Calculated properties

HSE predicts that Pb_B in free-standing monolayer h-BN (remark: a charge is only barely stable) has a most stable charge state for EF at midgap of -1 e, a highest thermodynamically stable charge state of 1 e and a lowest thermodynamically stable charge state of -1 e.
rev-vdW-DF2 predicts that a single Cl atom adsorbed on a suspended 2H-MoS2 monolayer has a most stable charge state for EF at midgap of 0.00 e.
rev-vdW-DF2 predicts that osmium atom replacing platinum in a free-standing 1T-PtSe2 monolayer has a most stable charge state for EF at midgap of 0.00 e.
rev-vdW-DF2 gives B substituting for S in free-standing monolayer 2H-WS2 a most stable charge state for EF at midgap of -1 e.
rev-vdW-DF2 predicts that sulfur vacancy in free-standing single-layer 1T-PtS2 has a most stable charge state for EF at midgap of 0.00 e.
HSE gives Si substituting for Te in free-standing monolayer 2H-MoTe2 a most stable charge state for EF at midgap of 0.00 e, a highest thermodynamically stable charge state of 0.00 e and a lowest thermodynamically stable charge state of -1 e.
r²SCAN+rVV10 predicts that Ag substituting for W in free-standing monolayer 2H-WSe2 has a most stable charge state for EF at midgap of 0.00 e.
r²SCAN+rVV10 gives an adatom of Pt on free-standing monolayer 2H-MoSe2 a most stable charge state for EF at midgap of 0.00 e.